Simulation summary

Compound & Space group & System & Method & Remark & Result & experiment \\
\hline
cubic YNiSb & No. 216 & +1.6% (001) biaxial strain & r2SCAN & - & crystallographic density D$_{x}$ 6.874 g/cm³; mean nearest-neighbor separation 2.765 Å; min. Ni–1NN distance 2.765 Å; longest Ni–neighbour distance in the first coordination sphere 2.765 Å; lattice strain Δd/d$_{0}$ of the (001) planes -0.675 % & - \\
tetragonal WZnSi$_{2}$ & No. 119 & - & PBEsol & - & crystallographic density D$_{x}$ 9.211 g/cm³; mean nearest-neighbor separation 2.583 Å; cell parameter a 3.653 Å; cell length c 8.252 Å; average Si-site bond length (12 nearest neighbors) 2.698 Å & - \\
trigonal ReMo$_{3}$S$_{7}$Se & No. 156 & - & r2SCAN+D3(BJ) & - & crystallographic density D$_{x}$ 5.906 g/cm³; mean nearest-neighbor separation 2.408 Å; cell parameter a 3.201 Å; cell length c 24.64 Å; average Re-site bond length (6 nearest neighbors) 2.382 Å & - \\
rhombohedral Ta$_{5}$Ge$_{2}$C$_{3}$ & No. 166 & - & r2SCAN & - & crystallographic density D$_{x}$ 13.33 g/cm³; mean nearest-neighbor separation 2.302 Å; cell parameter a 3.211 Å; cell length c 45.45 Å; average Ge-site bond length (12 nearest neighbors) 2.957 Å & - \\
orthorhombic ScTiNb$_{2}$Si$_{2}$ & No. 46 & - & r2SCAN & - & crystallographic density D$_{x}$ 5.315 g/cm³; mean nearest-neighbor separation 2.690 Å; cell parameter a 7.217 Å; lattice parameter b 7.998 Å; cell length c 14.50 Å; average Ti-site bond length (15 nearest neighbors) 3.149 Å & - \\
rhombohedral CaAl$_{2}$ZrO$_{6}$ & No. 155 & - & HSE06 & - & crystallographic density D$_{x}$ 4.773 g/cm³; mean nearest-neighbor separation 1.930 Å; cell parameter a 5.199 Å; cell length c 12.54 Å; average Ca-site bond length (12 nearest neighbors) 2.616 Å & - \\
orthorhombic In$_{2}$B$_{2}$As$_{3}$Sb & No. 42 & - & r2SCAN & - & crystallographic density D$_{x}$ 5.729 g/cm³; mean nearest-neighbor separation 2.302 Å; cell parameter a 7.634 Å; lattice parameter b 7.723 Å; cell length c 11.75 Å; average B-site bond length (4 nearest neighbors) 2.239 Å & - \\
rhombohedral MoNb$_{2}$AlC$_{3}$ & No. 160 & - & PBEsol & - & crystallographic density D$_{x}$ 7.114 g/cm³; mean nearest-neighbor separation 2.116 Å; cell parameter a 3.098 Å; cell length c 29.05 Å; average Mo-site bond length (3 nearest neighbors) 2.050 Å & - \\
La5BiSe4 & I4/m & - & r2SCAN & - & crystallographic density D$_{x}$ 6.723 g/cm³; mean nearest-neighbor separation 3.059 Å; cell parameter a 9.823 Å; cell length c 6.242 Å; average Bi-site bond length (6 nearest neighbors) 3.189 Å & - \\
vacancy-ordered double perovskite Rb2TeCl6 & Fm-3m & - & r2SCAN & - & crystallographic density D$_{x}$ 3.123 g/cm³; mean nearest-neighbor separation 2.788 Å; cell parameter a 10.28 Å; mean first-shell distance at the Cl site 2.546 Å & density 3.146 g/cm³, a = 10.233 Å (K2PtCl6 type, single crystal, Weissenberg and precession X-ray) \\
rhombohedral Zr$_{2}$RuCo & No. 166 & - & r2SCAN & not the ground state & crystallographic density D$_{x}$ 8.355 g/cm³; mean nearest-neighbor separation 2.799 Å; cell parameter a 4.587 Å; cell length c 11.20 Å; average Ru-site bond length (8 nearest neighbors) 2.806 Å & - \\
monoclinic Pt$_{3}$SiGe$_{4}$ & No. 6 & - & r2SCAN & - & crystallographic density D$_{x}$ 10.55 g/cm³; mean nearest-neighbor separation 2.467 Å; cell parameter a 5.372 Å; lattice parameter b 3.773 Å; cell length c 7.095 Å; conventional unit-cell parameter β 98.47 deg & - \\
orthorhombic Gd$_{3}$In$_{3}$Si & No. 44 & - & PBEsol & - & crystallographic density D$_{x}$ 7.931 g/cm³; mean nearest-neighbor separation 2.856 Å; cell parameter a 4.057 Å; lattice parameter b 4.468 Å; cell length c 19.50 Å; mean first-shell distance at the Gd site 3.243 Å & - \\
As$_2$Ga$_2$S$_3$Te$_3$ & R3m, No. 160 & - & r2SCAN+rVV10 & - & crystallographic density D$_{x}$ 5.471 g/cm³; mean nearest-neighbor separation 2.646 Å; cell parameter a 3.780 Å; cell length c 56.54 Å; average As-site bond length (6 nearest neighbors) 2.750 Å & - \\
triclinic MgAgInSe$_{2}$S & No. 1 & P1 ordered phase, 50% dissimilar pairs & HSE06 & - & crystallographic density D$_{x}$ 4.588 g/cm³; mean nearest-neighbor separation 2.512 Å; cell parameter a 7.278 Å; lattice parameter b 7.282 Å; cell length c 7.313 Å & - \\
orthorhombic Ru$_{2}$NiSn$_{3}$ & No. 65 & - & r2SCAN & - & crystallographic density D$_{x}$ 9.127 g/cm³; mean nearest-neighbor separation 2.658 Å; cell parameter a 5.783 Å; lattice parameter b 9.092 Å; cell length c 4.269 Å; average Ru-site bond length (10 nearest neighbors) 2.728 Å & - \\
triclinic Sb$_{3}$As$_{5}$O$_{14}$ & No. 2 & - & PBEsol & - & crystallographic density D$_{x}$ 5.323 g/cm³; mean nearest-neighbor separation 1.874 Å; cell parameter a 6.555 Å; lattice parameter b 7.079 Å; cell length c 7.194 Å; mean first-shell distance at the As site 2.265 Å & - \\
triclinic ordered GeS$_{0.5}$Se$_{1.5}$ & No. 2 & - & r2SCAN+D3(BJ) & - & crystallographic density D$_{x}$ 5.095 g/cm³; mean nearest-neighbor separation 2.480 Å; cell parameter a 6.545 Å; lattice parameter b 7.084 Å; cell length c 7.087 Å; average Ge-site bond length (6 nearest neighbors) 2.515 Å & - \\
orthorhombic TiW$_{2}$TaSi$_{4}$ & No. 25 & - & PBEsol & - & crystallographic density D$_{x}$ 10.01 g/cm³; mean nearest-neighbor separation 2.584 Å; cell parameter a 3.090 Å; lattice parameter b 7.950 Å; cell length c 4.787 Å; average W-site bond length (12 nearest neighbors) 2.762 Å & - \\
cubic CH$_{4}$ (methane) & No. 217 & under 1.5 GPa pressure & HSE06+D3 & doubtful: the pseudopotential, basis or grid may have caused an error & crystallographic density D$_{x}$ 0.699 g/cm³ & - \\
trigonal Ba$_{2}$CaNb$_{3}$O$_{9}$ & No. 164 & - & r2SCAN & - & crystallographic density D$_{x}$ 6.073 g/cm³; mean nearest-neighbor separation 2.196 Å; cell parameter a 5.756 Å; cell length c 7.027 Å; average Ba-site bond length (12 nearest neighbors) 2.885 Å & - \\
Zr4C2AsSe & P-6m2 & - & r2SCAN & - & crystallographic density D$_{x}$ 6.832 g/cm³; mean nearest-neighbor separation 2.458 Å; cell parameter a 3.479 Å; cell length c 12.59 Å; average Zr-site bond length (3 nearest neighbors) 2.356 Å & - \\
trigonal SnMo$_{2}$S$_{5}$Te & No. 156 & - & rev-vdW-DF2 & - & crystallographic density D$_{x}$ 5.418 g/cm³; mean nearest-neighbor separation 2.516 Å; cell parameter a 3.379 Å; cell length c 18.55 Å; average Sn-site bond length (6 nearest neighbors) 2.555 Å & - \\
monoclinic MnWCo$_{3}$ & No. 9 & - & PBEsol & - & crystallographic density D$_{x}$ 12.04 g/cm³; mean nearest-neighbor separation 2.410 Å; cell parameter a 4.467 Å; lattice parameter b 8.524 Å; cell length c 6.423 Å; conventional unit-cell parameter β 110.3 deg & - \\